tetragonal CaIr₂Pb₇ in I4/mmm, lattice fixed to that of CaIr₂In₇ | r2SCAN meta-GGA | bulk elastic modulus: 129 GPa
trigonal Cs₂PtTeO₆ in P3̄m1 | DFT (PBEsol) (remark: doubtful) | average electron effective mass: 4.26 m_0
monoclinic MgAu₂SiS₂Se₂ in C2 | r2SCAN meta-GGA | average electron effective mass: 0.56 m_0
orthorhombic Ni₂Ge₃Si in Aem2, pressure: 1.5 GPa | DFT (PBEsol) | DOS within ~0.4 eV of EF: 0.351 states/eV per atom
monoclinic CsRbAgBi in P2₁/m | r2SCAN meta-GGA | average volume per atom: 42.0 A^3/atom
B2 calcium monotelluride, pressure: 0.5 GPa | r²SCAN50 | calculated direct band gap: 2.459 eV
Ba2AuO2Br in R-3m | vdW-DF (remark: doubtful: it includes the strain energy of another functional's geometry) | enthalpy of formation: -2.32 eV/atom
monoclinic HfTiMo₂N₂ in Pm, strained +6.75% in shear between [001] and [010] | DFT (PBEsol) | DOS within ~0.2 eV of EF: 0.460 states/eV per atom | strain energy: 29.25 meV per atom | τ_shear: 10.95 GPa
monoclinic C₂HgN₂O₂ in C2/m | rev-vdW-DF2 | average volume per atom: 15.1 A^3/atom
orthorhombic tin antimonide in Pmna | r²SCAN+SOC | DOS within ~0.4 eV of EF: 0.459 states/eV per atom
tetragonal BaYSe₂H in P4/mmm, lattice fixed to that of BaYSe₂F | HSE06 hybrid DFT | elastic modulus C33: 82.44 GPa | elastic modulus C44: 18.06 GPa | ν_VRH: 0.241 | longitudinal sound velocity vl (polycrystalline): 4.223 km s⁻¹ | isotropic aggregate VS: 2.467 km s⁻¹ | θD from elastic constants: 271.3 K
monoclinic AgSn₂InTe₄ in P2/m | DFT (PBEsol) | DOS within ~0.4 eV of EF: 0.370 states/eV per atom